DFT results

Task: estimate the PBEsol result for NbO10VW2 in No. 5 (remark: doubtful: the cell and its end members may not have kept one structure).
Answer: energy of mixing from NbWO5 and VWO5 in the C2/c structure 31.19 meV/atom